Compound  Case  Theory  Remark  Result
adsorbed O2 on clean TiC(100)  coverage 0.82 per nm², intact  vdW-DF2  at best metastable, as a reacted form is lower in r2SCAN+rVV10  shortest bond from adsorbate O to surface Ti 1.96 Å
Se-site-doped 2H-MoSe2 (P63/mmc) with an atomic ratio I/(Se + I) of 1% (3.2×10²⁰ cm⁻³)  bulk layered crystal, periodic array of neutral dopants, at the undoped r2SCAN+rVV10 lattice, no spin-orbit coupling  TASK on r2SCAN+rVV10 geometries  not checked against measurements; its carriers are neither clearly free nor bound  magnetic moment per dopant 0.93 μB; magnetic moment on I 0.03 μB; magnetic moment on I's neighbors 0.82 μB
hydroxylated monoclinic ZrO2(-111) surface (4.5 bridging OH/nm²)  B atom (bonded to 3 Cl, and to O of the surface) of intact adsorbed BCl3, coverage 0.75 per nm²  r2SCAN+rVV10  a bond of the surface opens  shortest bond length B-Cl 1.88 Å; longest bond length B-Cl 1.93 Å; bond length B-O (to the surface) 1.40 Å; height above the adsorbate-free surface's top heavy atom 0.6 Å
gas-phase abstraction reaction of Al(C2H5)3 with NH2 to give Al(CH3CH)(C2H5)2 and NH3  -  PBE0-D3(BJ)//ωB97X-D3(BJ)  -  reaction enthalpy at 298 K -62.1 kJ/mol
an O vacancy with added H near the interface of amorphous SiO2 on β-Ga2O3(-201)  1.0 Å into the β-Ga2O3 from interface 1  DFT-r2SCAN  one site in one model; not checked against measurements  binding energy (positive if bound) relative to interstitial H 5.9 Å into the amorphous SiO2 (Fermi level at the CBM of β-Ga2O3) 1.01 eV
alpha-alumina  Ge-for-Al substitution neighboring a Ca-for-Al substitution (Ge_{Al}–Ca_{Al}), charge -1, spin 1/2, about C3 symmetry, nucleus: O with 3 Al at 1.82 to 1.94 Å and 1 Ge at 2.05 Å, 2.05 Å from the atom with the most spin, mean of 3 alike  r2SCAN on HSE06 geometries  this charge is never the stable one  quadrupole coupling eQVzz/h of ¹⁷O 2.35 MHz; net spin on the atom (in its Voronoi cell) 0.117 electrons
scission of surface-bound CCHC(CC)CC into surface-bound CCHCCC and C2 on the Al/Ru termination of RuAl(110)  -  rev-vdW-DF2  -  C-C distance in the transition state (breaking bond) 2.29 Å; magnitude of the transition state's imaginary frequency (rigid slab) 345 cm-1; net Bader charge on the adsorbate in the transition state -3.16 e; zero-point correction to the forward barrier -0.07 eV
H-decorated V_O near the interface between the (001) face of monoclinic HfO2 and amorphous SiO2  0.5 Å into the monoclinic HfO2 from interface 2  DFT-HSE06  one site in one model; includes a wider rearrangement of the stack; not checked against measurements  binding energy (positive if bound) relative to interstitial H 3.2 Å into the amorphous SiO2 (Fermi level at mid-gap of monoclinic HfO2) -0.05 eV